Computed values

| Crystal | System | Functional | Remark | Result |
|---|---|---|---|---|
| amorphous In-Ga-Zn-O (In:Ga:Zn = 2:1:3) | metal with a share of the trapped electrons at interstitial H (charge -1; with two electrons trapped on metals) | r2SCAN ΔSCF | not checked against measurements; a learned potential made the glass; without the cell's charged background, about 0.2 eV higher per unit of positive charge; most sites may ionize in a larger cell; some sites include a lasting rearrangement of the glass; most sites are probably less stable than at charge +1 | Zn 2p BE shift vs. the defect-free film's Zn mean (average of 12 Zn sites) -0.12 eV; lowest Zn 2p chemical shift from the mean zinc binding energy in the defect-free film (12 sites where the atom is zinc) -0.40 eV; shift in Zn 2p core-electron binding energy (ΔCEBE) from the Zn average of the film without defects, maximum of 12 zinc sites 0.33 eV |
| amorphous In-Ga-Zn oxide (In:Ga:Zn = 1:4:1) | Zn atom (neighbours O at 1.92, 2.00, 2.05 and 2.07 Å; nearest metal Ga at 2.95 Å; 2.9 Å from the defect) at interstitial H (charge +1; as a hydroxyl; nearest metals Zn at 2.5 Å, Ga at 2.6 Å, In at 2.6 Å, Ga at 2.8 Å and Ga at 2.8 Å) | LAK ΔSCF on r2SCAN geometries | not checked against measurements; a learned potential made the glass; includes a lasting rearrangement of the glass; without the cell's charged background, about 0.2 eV higher per unit of positive charge | Zn 2p core-level binding energy shift relative to the Zn average in the defect-free film 0.60 eV |
| amorphous In-Ga-Zn-O (In:Ga:Zn = 1:2:1) | Zn atom (neighbours O at 1.93, 1.94, 1.95 and 1.97 Å; nearest metal Ga at 3.10 Å), quenched structure 6, no defects | HSE06 ΔSCF on r2SCAN geometries | not checked against measurements; a learned potential made the glass | Zn 2p core-level binding energy shift relative to the Zn average in the defect-free film -0.45 eV |
| amorphous Al2O3 on amorphous In3GaZn2O8 | Zn atom (bonded to 4 O at 1.90 to 2.12 Å; 4.5 Å from the defect's centre; 3.6 Å into the amorphous In3GaZn2O8 from the interface) at an O vacancy (charge 0; 1.1 Å into the amorphous In3GaZn2O8 from the interface) in a stack | r2SCAN ΔSCF on HSE06 geometries | atoms' shifts narrowly missed their lab check; one small model of the interface; includes a wider rearrangement of the stack; atoms move off their sites | Zn 2p binding energy shift relative to the average inside the defect-free amorphous In3GaZn2O8 0.14 eV |
| amorphous In-Ga-Zn-O (In:Ga:Zn = 1:1:2) | Zn atom (with a share of the trapped electrons; neighbours O at 1.90, 2.02 and 2.09 Å; nearest metal Ga at 2.46 Å; 1.81 Å from the defect) at an O vacancy with one H 2.1 Å away (charge -1; as H on metal; the missing O was bonded to 1 Ga and 3 Zn; the metals nearest to the vacant site are Ga at 1.5 Å, Zn at 1.7 Å, Zn at 1.8 Å, Zn at 2.0 Å and Zn at 3.3 Å) | r2SCAN ΔSCF | not checked against measurements; a learned potential made the glass; it may ionize in a larger cell; metals trap two of the electrons, and in HSE06 such forms are almost never as stable as charge +1; without the cell's charged background, about 0.2 eV higher per unit of positive charge | Zn 2p core-level binding energy shift relative to the Zn average in the defect-free film -0.01 eV |
| amorphous gallium zinc oxide with an atomic Ga:Zn ratio of 1:5 | Zn atom (with a share of the trapped electrons; neighbours O at 1.92 and 2.07 Å; nearest metal Zn at 2.42 Å; 2.49 Å from the defect) at interstitial H (charge -1; as a hydroxyl; nearest metals Zn at 2.5 Å, Zn at 2.5 Å, Zn at 2.6 Å, Zn at 2.6 Å and Zn at 2.9 Å) | HSE06 ΔSCF on r2SCAN geometries | not checked against measurements; a learned potential made the glass; it may ionize in a larger cell; metals trap two of the electrons, and in HSE06 such forms are almost never as stable as charge +1; includes a lasting rearrangement of the glass; without the cell's charged background, about 0.2 eV higher per unit of positive charge | Zn 2p core-level binding energy shift relative to the Zn average in the defect-free film 0.02 eV |
| zinc-blende ZnS | Na(Zn)-H(i) complex, charge 0, atom: Zn with 4 S at 2.28 to 2.40 Å and 1 Na at 2.84 Å, 2.8 Å from the defect | PBEsol ΔSCF on r2SCAN geometries | such values missed their lab check, which had only other elements | Zn 2p core-level shift relative to the perfect crystal 0.02 eV |
| amorphous In-Ga-Zn-O (In:Ga:Zn = 2:1:1) | Zn atom (neighbours O at 1.89, 1.91 and 2.06 Å; H at 1.66 Å; nearest metal In at 2.88 Å; 1.66 Å from the defect) at an O vacancy with one H 3.4 Å away (charge -1; as H on metal; the missing O was bonded to 3 In and 1 Zn; the metals nearest to the vacant site are Ga at 1.6 Å, In at 1.7 Å, In at 2.4 Å, Zn at 3.0 Å and In at 3.6 Å) | LAK ΔSCF on r2SCAN geometries | not checked against measurements; a learned potential made the glass; metals trap two of the electrons, and in HSE06 such forms are almost never as stable as charge +1; without the cell's charged background, about 0.2 eV higher per unit of positive charge | Zn 2p core-level binding energy shift relative to the Zn average in the defect-free film 0.00 eV |
| amorphous indium zinc oxide with an atomic In:Zn ratio of 1:2 | Zn atom (with a share of the trapped electrons; neighbours O at 1.87, 1.89 and 1.89 Å; nearest metal Zn at 2.91 Å; 2.4 Å from the defect) at an O vacancy (charge 0; the missing O was bonded to 2 In and 2 Zn; nearest metals In at 1.5 Å, Zn at 1.9 Å, Zn at 2.4 Å, In at 2.5 Å and Zn at 2.9 Å) | HSE06 ΔSCF on r2SCAN geometries | not checked against measurements; a learned potential made the glass; includes a lasting rearrangement of the glass | Zn 2p core-level binding energy shift relative to the Zn average in the defect-free film 0.19 eV |
| amorphous In-Ga-Zn-O (In:Ga:Zn = 3:1:2) | Zn atom (neighbours O at 1.95, 1.97 and 2.00 Å; H at 1.64 Å; nearest metal Zn at 3.12 Å; 1.64 Å from the defect) at two interstitial H from a split H2 (charge 0; as one H on metal and a hydroxyl; the metals nearest to either H are Zn at 1.6 Å, Zn at 1.9 Å, Ga at 2.3 Å, Zn at 2.5 Å and In at 2.7 Å) | r2SCAN ΔSCF | not checked against measurements; a learned potential made the glass; includes a lasting rearrangement of the glass | Zn 2p core-level binding energy shift relative to the Zn average in the defect-free film 0.11 eV |
| amorphous HfO2 on an amorphous In3GaZn2O8 substrate | Zn atom (bonded to 4 O at 1.89 to 1.99 Å; 2.2 Å from the defect's centre; 5.0 Å into the amorphous In3GaZn2O8 from the interface) at interstitial H (charge +1; 3.2 Å into the amorphous In3GaZn2O8 from the interface) in a stack | HSE06 ΔSCF | atoms' shifts narrowly missed their lab check; one small model of the interface | Zn 2p chemical shift relative to the same atom in the absence of the defect 0.54 eV |
| amorphous In-Ga-Zn oxide (In:Ga:Zn = 1:3:6) | Zn atom (neighbours O at 1.90, 1.92, 1.99 and 2.08 Å; nearest metal Zn at 2.83 Å), defect-free, quenched sample 5 | HSE06 ΔSCF on r2SCAN geometries | not checked against measurements; a learned potential made the glass | Zn 2p core-level binding energy shift relative to the Zn average in the defect-free film -0.05 eV |
| amorphous In-Ga-Zn-O (In:Ga:Zn = 1:1:4) | Zn atom (neighbours O at 1.84, 1.91 and 1.92 Å; nearest metal Zn at 2.98 Å; 2.73 Å from the defect) at interstitial H (charge +1; as a hydroxyl; nearest metals Zn at 2.4 Å, In at 2.5 Å, Zn at 2.5 Å, In at 2.6 Å and Zn at 2.7 Å) | LAK ΔSCF on r2SCAN geometries | not checked against measurements; a learned potential made the glass; includes a lasting rearrangement of the glass; without the cell's charged background, about 0.2 eV higher per unit of positive charge | Zn 2p core-level binding energy shift relative to the Zn average in the defect-free film 0.37 eV |
| amorphous indium zinc oxide with an atomic In:Zn ratio of 2:1 | Zn atom (with a share of the trapped electrons; neighbours O at 1.95, 1.99 and 2.13 Å; nearest metal In at 2.60 Å; 3.48 Å from the defect) at interstitial H (charge -1; as a hydroxyl; nearest metals Zn at 2.4 Å, In at 2.8 Å, In at 2.9 Å, In at 3.0 Å and In at 3.1 Å) | HSE06 ΔSCF on r2SCAN geometries | not checked against measurements; a learned potential made the glass; metals trap two of the electrons, and in HSE06 such forms are almost never as stable as charge +1; without the cell's charged background, about 0.2 eV higher per unit of positive charge | Zn 2p core-level binding energy shift relative to the Zn average in the defect-free film 0.27 eV |
| amorphous gallium zinc oxide with an atomic Ga:Zn ratio of 1:1 | Zn atom (neighbours O at 1.87, 1.93, 1.97 and 2.10 Å; nearest metal Zn at 2.85 Å; 2.47 Å from the defect) at an O vacancy (charge +2; the missing O was bonded to 2 Ga and 2 Zn; nearest metals Ga at 2.2 Å, Zn at 2.4 Å, Zn at 2.5 Å, Ga at 2.6 Å and Ga at 3.2 Å) | r2SCAN ΔSCF | not checked against measurements; a learned potential made the glass; without the cell's charged background, about 0.2 eV higher per unit of positive charge | Zn 2p core-level binding energy shift relative to the Zn average in the defect-free film -0.01 eV |
| amorphous indium zinc oxide with an atomic In:Zn ratio of 5:1 | Zn atom (neighbours O at 1.96, 2.05, 2.12 and 2.30 Å; H at 1.74 Å; nearest metal Zn at 2.82 Å; 1.74 Å from the defect) at an O vacancy holding one H (charge +1; as H on metal; the missing O was bonded to 2 In and 1 Zn; nearest metals Zn at 1.9 Å, In at 2.2 Å, In at 2.5 Å, Zn at 3.2 Å and In at 3.2 Å) | HSE06 ΔSCF on r2SCAN geometries | not checked against measurements; a learned potential made the glass; without the cell's charged background, about 0.2 eV higher per unit of positive charge | Zn 2p core-level binding energy shift relative to the Zn average in the defect-free film 0.48 eV |
| amorphous In-Ga-Zn-O (In:Ga:Zn = 5:1:3) | Zn atom (neighbours O at 1.96, 1.96 and 1.98 Å; H at 1.62 Å; nearest metal Zn at 2.69 Å; 1.62 Å from the defect) at an O vacancy holding one H (charge +1; as H on metal; the missing O was bonded to 3 In and 1 Zn; nearest metals Zn at 1.9 Å, In at 2.1 Å, In at 2.2 Å, In at 2.8 Å and Zn at 3.0 Å) | r2SCAN ΔSCF | not checked against measurements; a learned potential made the glass; without the cell's charged background, about 0.2 eV higher per unit of positive charge | Zn 2p core-level binding energy shift relative to the Zn average in the defect-free film 0.41 eV |
| amorphous Ga-Zn oxide (Ga:Zn = 1:2) | Zn atom (neighbours O at 1.99, 2.00 and 2.02 Å; H at 1.61 Å; nearest metal Zn at 2.70 Å; 1.61 Å from the defect) at interstitial H (charge -1; as H on metal; nearest metals Zn at 1.6 Å, Zn at 1.7 Å, Zn at 2.9 Å, Zn at 3.1 Å and Ga at 3.2 Å) | r2SCAN ΔSCF | not checked against measurements; a learned potential made the glass; usually not the lowest form at this charge; without the cell's charged background, about 0.2 eV higher per unit of positive charge | Zn 2p core-level binding energy shift relative to the Zn average in the defect-free film 0.07 eV |
| zinc-blende ZnSe | N(Se)-v(Se) complex, charge +1, atom: Zn with 1 N at 1.91 Å and 2 Se at 2.46 Å, 1.9 Å from the defect | HSE06 ΔSCF on r2SCAN geometries | such values missed their lab check, which had only other elements | Zn 2p core-level shift relative to the perfect crystal 0.43 eV |
| amorphous In-Ga-Zn-O (In:Ga:Zn = 5:1:6) | Zn atom (with a share of the trapped electrons; neighbours O at 1.93, 1.95 and 2.40 Å; nearest metal Ga at 2.42 Å; 1.56 Å from the defect) at an O vacancy with one H 2.0 Å away (charge -1; as H on metal; the missing O was bonded to 1 In, 1 Ga and 1 Zn; the metals nearest to the vacant site are Zn at 1.6 Å, Ga at 1.7 Å, In at 2.3 Å, Zn at 3.4 Å and In at 3.4 Å) | r2SCAN ΔSCF | not checked against measurements; a learned potential made the glass; it may ionize in a larger cell; metals trap two of the electrons, and in HSE06 such forms are almost never as stable as charge +1; without the cell's charged background, about 0.2 eV higher per unit of positive charge | Zn 2p core-level binding energy shift relative to the Zn average in the defect-free film -0.24 eV |
| low-density amorphous structure of InGaZnO4 at 5.53 grams per cubic centimetre | metal atom (of those within 4 Å) whose 1s level changes most at an O vacancy (charge +2) | LAK ΔSCF on r2SCAN geometries | not checked against measurements; a learned potential made the glass; without the cell's charged background, about 0.2 eV higher per unit of positive charge; some sites include a lasting rearrangement of the glass | Zn 2p BE shift vs. the defect-free film's Zn mean (average of 9 Zn sites) 0.72 eV; lowest Zn 2p chemical shift from the mean zinc binding energy in the defect-free film (9 sites where the atom is zinc) -0.22 eV; shift in Zn 2p core-electron binding energy (ΔCEBE) from the Zn average of the film without defects, maximum of 9 zinc sites 1.14 eV; ΔEB(Zn 2p) relative to the Zn average in the defect-free film (mean of the 6 sites coordinated to 3 O) 0.92 eV |
| amorphous gallium zinc oxide with an atomic Ga:Zn ratio of 5:1 | Zn atom (neighbours O at 1.91, 1.95, 1.99 and 2.03 Å; nearest metal Ga at 2.83 Å; 2.49 Å from the defect) at an O vacancy (charge +2; the missing O was bonded to 2 Ga and 1 Zn; nearest metals Ga at 2.0 Å, Ga at 2.1 Å, Zn at 2.5 Å, Ga at 3.6 Å and Zn at 3.7 Å) | HSE06 ΔSCF on r2SCAN geometries | not checked against measurements; a learned potential made the glass; without the cell's charged background, about 0.2 eV higher per unit of positive charge | Zn 2p core-level binding energy shift relative to the Zn average in the defect-free film 0.61 eV |
| cubic indium oxide | Ga(In)-Zn(In) complex, charge -1, on the In site with 6 O at 2.18 Å and the In site with 6 O at 2.13 to 2.23 Å, atom: Zn with 6 O at 2.07 to 2.30 Å, part of the defect | PBEsol ΔSCF on r2SCAN geometries | such values missed their lab check, which had only other elements | Zn 2p binding energy minus that of zinc substituting for indium in charge state -1 0.10 eV |
| amorphous Al2O3 on amorphous InGaZn4O7 | Zn atom (bonded to 2 O at 2.00 to 2.15 Å and 1 Al at 2.77 Å; 1.2 Å from the defect's centre; 0.6 Å into the amorphous InGaZn4O7 from the interface) at an O vacancy (charge 0; 0.1 Å into the amorphous Al2O3 from the interface) in a stack | HSE06 ΔSCF | atoms' shifts narrowly missed their lab check; one small model of the interface; includes a wider rearrangement of the stack | Zn 2p chemical shift relative to the same atom in the absence of the defect -0.22 eV |